orthorhombic La₂AuGa [Amm2]; DFT-r2SCAN; stiffness matrix element C11 85.8 GPa; stiffness matrix element C12 54.7 GPa; stiffness matrix element C13 38.5 GPa; stiffness matrix element C22 67.7 GPa; stiffness matrix element C23 49.6 GPa; stiffness matrix element C33 74.6 GPa
orthorhombic Ti₆AgBi [Amm2]; DFT-r2SCAN; stiffness matrix element C11 192 GPa; stiffness matrix element C12 77.5 GPa; stiffness matrix element C13 65.8 GPa; stiffness matrix element C22 150 GPa; stiffness matrix element C23 86.1 GPa; stiffness matrix element C33 159 GPa
monoclinic Sr₂PdSn₂ [C2/m]; DFT-r2SCAN; stiffness matrix element C11 69.6 GPa; stiffness matrix element C12 32.4 GPa; stiffness matrix element C13 32.1 GPa; stiffness matrix element C22 89.7 GPa; stiffness matrix element C23 35.2 GPa; stiffness matrix element C33 81.0 GPa
Ba2Pt2Ga [C2/c]; DFT-r2SCAN; stiffness matrix element C46 3.9 GPa
orthorhombic Sc₄C₂Se [Cmcm]; DFT-r2SCAN; stiffness matrix element C11 257 GPa; stiffness matrix element C12 59.9 GPa; stiffness matrix element C13 56.2 GPa; stiffness matrix element C22 195 GPa; stiffness matrix element C23 81.0 GPa; stiffness matrix element C33 198 GPa
orthorhombic SrY₂GeN₄ [Cmcm]; DFT-r2SCAN; stiffness matrix element C11 273 GPa; stiffness matrix element C12 62.3 GPa; stiffness matrix element C13 64.3 GPa; stiffness matrix element C22 269 GPa; stiffness matrix element C23 69.5 GPa; stiffness matrix element C33 286 GPa
monoclinic Y₂B₅ [C2/c]; DFT-r2SCAN; stiffness matrix element C44 116 GPa; stiffness matrix element C55 108 GPa; stiffness matrix element C66 52.5 GPa; stiffness matrix element C15 58.4 GPa; stiffness matrix element C25 -20.1 GPa; stiffness matrix element C35 -28.5 GPa
orthorhombic Mg₃NiCu₂ [Cmmm]; DFT-r2SCAN; stiffness matrix element C11 160 GPa; stiffness matrix element C12 17.6 GPa; stiffness matrix element C13 73.4 GPa; stiffness matrix element C22 157 GPa; stiffness matrix element C23 74.3 GPa; stiffness matrix element C33 101 GPa
V6O7F5 [P1]; r²SCAN+U; stiffness matrix element C24 -24.9 GPa; stiffness matrix element C25 -5.2 GPa; stiffness matrix element C26 -6.2 GPa; stiffness matrix element C34 -19.6 GPa; stiffness matrix element C35 -10.1 GPa; stiffness matrix element C36 -8.9 GPa
triclinic Sr₁₂Fe₈O₂₇ [P1̄]; r²SCAN+U; stiffness matrix element C45 0.0 GPa; stiffness matrix element C46 0.0 GPa; stiffness matrix element C56 -0.1 GPa
rhombohedral Sr₂Ca₂Zn₃ [R3̄m]; DFT-r2SCAN; stiffness matrix element C11 47.9 GPa; stiffness matrix element C12 15.2 GPa; stiffness matrix element C13 13.8 GPa; stiffness matrix element C33 36.2 GPa; stiffness matrix element C44 14.9 GPa; stiffness matrix element C14 1.3 GPa
tetragonal TmOs₂Si₂ [I4/mmm]; DFT-r2SCAN; stiffness matrix element C11 302 GPa; stiffness matrix element C12 116 GPa; stiffness matrix element C13 141 GPa; stiffness matrix element C33 277 GPa; stiffness matrix element C44 85.3 GPa; stiffness matrix element C66 118 GPa